Simulation summary

We ran rVV10 on CdFPPb in #129 (in the CaCdPF lattice) and found that its theoretical energy band gap is 0.65 eV.
We ran DFT-PBEsol on Sn2ZrSiGe4 in Pm and found that its theoretical energy band gap is 0.00 eV.
When F4NaP in #63 is calculated with DFT-PBEsol, the theoretical energy band gap is 3.75 eV.
We ran DFT-PBE on C8GeSi7 in #6 (in the SnSi7C8 lattice) and found that its theoretical energy band gap is 2.09 eV.
When Nb3RuCN2 in I4mm (at 6 GPa) is calculated with AM05, the theoretical energy band gap is 0.00 eV.
We ran DFT-PBEsol on HfTi4V2N7 in R3m (-1.5% biaxial strain in the (0001) plane) and found that its theoretical energy band gap is 0.00 eV.
We ran DFT-PBEsol on CsF3Mg in #221 ((001) plane strained biaxially by +2.4%, remaining dimensions unchanged) and found that its theoretical energy band gap is 6.53 eV.
We ran DFT-PBEsol on Al3Cu2Ni in #42 (in the IrCu2Al3 lattice) and found that its theoretical energy band gap is 0.00 eV.